compound & system & theory & effective coordination number of germanium & average bond length of Ge [angstrom] & effective coordination number of zirconium & average bond length of Zr [angstrom] & effective coordination number of cerium & average bond length of Ce [angstrom] \\
\hline
polar o-ZrO$_2$ co-doped on the cation sublattice with Ge (6.25%) and Ce (6.25%) & cell and ions relaxed to zero stress, single Zr$_{28}$Ge$_2$Ce$_2$O$_{64}$ SQS cell & r²SCAN+rVV10 & 5.2 & 1.910 & 6.4 & 2.134 & 6.6 & 2.256 \\